Calculated properties

At the DFT (PBEsol) level, the band of the O-H stretch of hydrogen-bonded OH bonded to Ge (mixed with the O-H stretch of hydrogen-bonded OH bonded to Si; the lower in wavenumber of 2 such; one mode per cell) at the reacting site before the step Ge-O-H* + HfCl4 → Ge-O-HfCl3* + HCl (earlier: GeCl4 binds at O-H and loses Cl as HCl, then H2O replaces the grafted group's Cl with OH, releasing HCl (three times)) on hydroxylated (101) face of α-cristobalite SiO₂ with 4.9 OH nm⁻² present as single silanols (1.6 nm² per periodic cell) (remark: not checked against measurements) shows an IR band intensity per simulation cell (electric field along the surface normal) of 2.2 km/mol.